Computed values

| Crystal | Space group | Functional | Result |
|---|---|---|---|
| tetragonal Pd3SiY | P4mm | r2SCAN | Y 4d PDOS per atom integrated over occupied states 1.8; occupied Y 4d band centre relative to E_F -2.86 eV; Pd 4d PDOS per atom integrated over occupied states 9.3; occupied Pd 4d band centre relative to E_F -3.61 eV; Si 3p PDOS per atom integrated over occupied states 2.8; occupied Si 3p band centre relative to E_F -3.99 eV |
| monoclinic ErHO5S | P21/c | r2SCAN | O 2p PDOS per atom integrated over occupied states 4.9; normalized first moment of the occupied O 2p projected density of states about the VBM -2.77 eV |
| monoclinic IrO6SnSr2 | P21/c | r2SCAN | Sn 5s PDOS per atom integrated over occupied states 0.6; normalized first moment of the occupied Sn 5s projected density of states about the VBM -8.35 eV; Sn 5p PDOS per atom integrated over occupied states 0.9; normalized first moment of the occupied Sn 5p projected density of states about the VBM -5.68 eV; Ir 5d PDOS per atom integrated over occupied states 6.7; normalized first moment of the occupied Ir 5d projected density of states about the VBM -3.36 eV |
| orthorhombic Au3PdSc4 | Pmmm | r2SCAN | Sc 3d PDOS per atom integrated over occupied states 1.8; occupied Sc 3d band centre relative to E_F -2.43 eV; Pd 4d PDOS per atom integrated over occupied states 9.3; occupied Pd 4d band centre relative to E_F -3.47 eV; Au 5d PDOS per atom integrated over occupied states 9.6; occupied Au 5d band centre relative to E_F -5.28 eV |
| monoclinic F3GeIn | P21/m | r2SCAN+rVV10 | In 5s PDOS per atom integrated over occupied states 1.8; normalized first moment of the occupied In 5s projected density of states about the VBM -1.32 eV; In 5p PDOS per atom integrated over occupied states 0.5; normalized first moment of the occupied In 5p projected density of states about the VBM -3.79 eV; Ge 4s PDOS per atom integrated over occupied states 1.5; normalized first moment of the occupied Ge 4s projected density of states about the VBM -4.93 eV |
| orthorhombic AlCu2Pt5 | Pbam | r2SCAN | Pt 5d PDOS per atom integrated over occupied states 9.1; occupied Pt 5d band centre relative to E_F -3.36 eV; Cu 3d PDOS per atom integrated over occupied states 9.7; occupied Cu 3d band centre relative to E_F -2.50 eV; Al 3p PDOS per atom integrated over occupied states 2.2; occupied Al 3p band centre relative to E_F -4.81 eV |
| RbSe3S | P-1 | r2SCAN+rVV10 | Rb 4p PDOS per atom integrated over occupied states 6.0; normalized first moment of the occupied Rb 4p projected density of states about the VBM -10.92 eV; Se 4p PDOS per atom integrated over occupied states 4.2; normalized first moment of the occupied Se 4p projected density of states about the VBM -3.38 eV; S 3p PDOS per atom integrated over occupied states 4.4; normalized first moment of the occupied S 3p projected density of states about the VBM -3.44 eV |
| orthorhombic ordered Hf1.5Zr0.5Co | Fmm2 | r2SCAN | Hf 5d PDOS per atom integrated over occupied states 3.1; occupied Hf 5d band centre relative to E_F -1.89 eV; Zr 4d PDOS per atom integrated over occupied states 3.1; occupied Zr 4d band centre relative to E_F -1.87 eV; Co 3d PDOS per atom integrated over occupied states 7.8; occupied Co 3d band centre relative to E_F -2.16 eV |
| tetragonal CPdRuY2 | P4/mmm | r2SCAN | C 2p PDOS per atom integrated over occupied states 3.2; occupied C 2p band centre relative to E_F -3.49 eV |
| BaMg2Ga4Al | R-3m | r2SCAN | Al 3p PDOS per atom integrated over occupied states 2.1; occupied Al 3p band centre relative to E_F -4.88 eV |
| tetragonal Ba2InRh4Sb3 | P-4m2 | r2SCAN | In 5p PDOS per atom integrated over occupied states 2.0; Sb 5s PDOS per atom integrated over occupied states 1.6; occupied Sb 5s band centre relative to E_F -9.88 eV; Sb 5p PDOS per atom integrated over occupied states 3.6; occupied Sb 5p band centre relative to E_F -3.45 eV |
| monoclinic C8H2Cl5N | P21/m | r2SCAN+rVV10 | C 2p PDOS per atom integrated over occupied states 2.5; normalized first moment of the occupied C 2p projected density of states about the VBM -5.35 eV; H 1s PDOS per atom integrated over occupied states 0.7; normalized first moment of the occupied H 1s projected density of states about the VBM -6.11 eV; N 2p PDOS per atom integrated over occupied states 3.6; normalized first moment of the occupied N 2p projected density of states about the VBM -3.56 eV |
| trigonal AsO6PtZn | P-31c | r2SCAN | As 4p PDOS per atom integrated over occupied states 1.1; occupied As 4p band centre relative to E_F -6.20 eV; O 2p PDOS per atom integrated over occupied states 4.9; occupied O 2p band centre relative to E_F -3.64 eV |
| triclinic Ag3Al7 | P-1 | r2SCAN | Ag 4d PDOS per atom integrated over occupied states 9.7; occupied Ag 4d band centre relative to E_F -5.87 eV; Al 3p PDOS per atom integrated over occupied states 2.2; occupied Al 3p band centre relative to E_F -4.41 eV |
| monoclinic Na3Te6TiY2 | C2/m | r2SCAN+rVV10 | Y 4d PDOS per atom integrated over occupied states 1.9; Ti 3d PDOS per atom integrated over occupied states 2.6; normalized first moment of the occupied Ti 3d projected density of states about the VBM -1.65 eV; Te 5s PDOS per atom integrated over occupied states 1.8; normalized first moment of the occupied Te 5s projected density of states about the VBM -10.76 eV; Te 5p PDOS per atom integrated over occupied states 4.8 |
| U4FeGa12 | Im-3m | r2SCAN | Ga 4s PDOS per atom integrated over occupied states 1.0; occupied Ga 4s band centre relative to E_F -6.23 eV; Ga 4p PDOS per atom integrated over occupied states 1.8; occupied Ga 4p band centre relative to E_F -3.09 eV |
| trigonal AgGa3La2 | P3m1 | r2SCAN | La 5d PDOS per atom integrated over occupied states 2.1; occupied La 5d band centre relative to E_F -2.31 eV; La 4f PDOS per atom integrated over occupied states 0.2; occupied La 4f band centre relative to E_F -1.63 eV; Ag 4d PDOS per atom integrated over occupied states 9.7; occupied Ag 4d band centre relative to E_F -5.23 eV |
| orthorhombic Cl3OV | Pnma | r2SCAN+rVV10 | V 3d PDOS per atom integrated over occupied states 3.2; normalized first moment of the occupied V 3d projected density of states about the VBM -2.62 eV; O 2p PDOS per atom integrated over occupied states 4.4; normalized first moment of the occupied O 2p projected density of states about the VBM -2.36 eV; Cl 3p PDOS per atom integrated over occupied states 5.3; normalized first moment of the occupied Cl 3p projected density of states about the VBM -1.46 eV |
| triclinic C10H18O4Sn2 | P-1 | r2SCAN+rVV10 | C 2p PDOS per atom integrated over occupied states 3.0; normalized first moment of the occupied C 2p projected density of states about the VBM -4.43 eV; O 2p PDOS per atom integrated over occupied states 4.7; normalized first moment of the occupied O 2p projected density of states about the VBM -4.45 eV |
| triclinic C22H28N2O6 | P-1 | r2SCAN+rVV10 | C 2p PDOS per atom integrated over occupied states 2.8; normalized first moment of the occupied C 2p projected density of states about the VBM -5.10 eV; H 1s PDOS per atom integrated over occupied states 0.6; normalized first moment of the occupied H 1s projected density of states about the VBM -6.07 eV; O 2p PDOS per atom integrated over occupied states 4.6; normalized first moment of the occupied O 2p projected density of states about the VBM -3.61 eV |
| huntite-type B4CeFe3O12 | - | r2SCAN+U | B 2p PDOS per atom integrated over occupied states 1.0; normalized first moment of the occupied B 2p projected density of states about the VBM -6.62 eV; O 2p PDOS per atom integrated over occupied states 5.0; normalized first moment of the occupied O 2p projected density of states about the VBM -5.02 eV |
| orthorhombic ordered BaSe0.75S0.25 | Pmmm | r2SCAN+rVV10 | Ba 5p PDOS per atom integrated over occupied states 6.0; normalized first moment of the occupied Ba 5p projected density of states about the VBM -11.85 eV; Se 4p PDOS per atom integrated over occupied states 5.5; normalized first moment of the occupied Se 4p projected density of states about the VBM -0.81 eV; S 3p PDOS per atom integrated over occupied states 5.5; normalized first moment of the occupied S 3p projected density of states about the VBM -0.91 eV |
| LaIrIn2Te | P4/mmm | r2SCAN+rVV10 | La 5d PDOS per atom integrated over occupied states 2.0; occupied La 5d band centre relative to E_F -3.10 eV; La 4f PDOS per atom integrated over occupied states 0.3; occupied La 4f band centre relative to E_F -1.96 eV; Ir 5d PDOS per atom integrated over occupied states 8.0; occupied Ir 5d band centre relative to E_F -2.91 eV |
| C10H4BrFO3 | P212121 | r2SCAN+rVV10 | C 2p PDOS per atom integrated over occupied states 2.5; normalized first moment of the occupied C 2p projected density of states about the VBM -5.30 eV; H 1s PDOS per atom integrated over occupied states 0.7; normalized first moment of the occupied H 1s projected density of states about the VBM -6.10 eV; O 2p PDOS per atom integrated over occupied states 4.3; normalized first moment of the occupied O 2p projected density of states about the VBM -3.80 eV |
| monoclinic Cs3F6N3O9Sb2 | C2/c | r2SCAN | Cs 5p PDOS per atom integrated over occupied states 6.0; normalized first moment of the occupied Cs 5p projected density of states about the VBM -5.94 eV; Sb 5s PDOS per atom integrated over occupied states 1.6; normalized first moment of the occupied Sb 5s projected density of states about the VBM -5.28 eV; Sb 5p PDOS per atom integrated over occupied states 1.2; normalized first moment of the occupied Sb 5p projected density of states about the VBM -3.79 eV |
| monoclinic AcO4P | P21/c | r2SCAN | O 2p PDOS per atom integrated over occupied states 4.9; normalized first moment of the occupied O 2p projected density of states about the VBM -2.35 eV |
| monoclinic C4H4ClNOS | P21/c | r2SCAN+rVV10 | N 2p PDOS per atom integrated over occupied states 3.1; normalized first moment of the occupied N 2p projected density of states about the VBM -5.07 eV; S 3p PDOS per atom integrated over occupied states 3.6; normalized first moment of the occupied S 3p projected density of states about the VBM -3.86 eV; Cl 3p PDOS per atom integrated over occupied states 5.0; normalized first moment of the occupied Cl 3p projected density of states about the VBM -3.83 eV |
| monoclinic AgLa2Pt | P21/m | r2SCAN | Ag 4d PDOS per atom integrated over occupied states 9.7; occupied Ag 4d band centre relative to E_F -5.28 eV |
| hexagonal HfIrRh | P63/mmc | r2SCAN | Hf 5d PDOS per atom integrated over occupied states 2.9; occupied Hf 5d band centre relative to E_F -3.27 eV; Rh 4d PDOS per atom integrated over occupied states 8.3; occupied Rh 4d band centre relative to E_F -2.97 eV; Ir 5d PDOS per atom integrated over occupied states 8.0; occupied Ir 5d band centre relative to E_F -2.96 eV |
| CaMgZn | Pnma | r2SCAN | Zn 3d PDOS per atom integrated over occupied states 10; occupied Zn 3d band centre relative to E_F -7.36 eV |
| tetragonal In2PtRh | P4/mmm | r2SCAN | In 5p PDOS per atom integrated over occupied states 2.0; occupied In 5p band centre relative to E_F -4.50 eV |
| rhombohedral Ag3GdTe3 | R-3 | r2SCAN+rVV10 | Ag 4d PDOS per atom integrated over occupied states 9.9; normalized first moment of the occupied Ag 4d projected density of states about the VBM -4.31 eV; Gd 5d PDOS per atom integrated over occupied states 2.0; Gd 4f PDOS per atom integrated over occupied states 7.1; normalized first moment of the occupied Gd 4f projected density of states about the VBM -5.67 eV; Te 5s PDOS per atom integrated over occupied states 1.8 |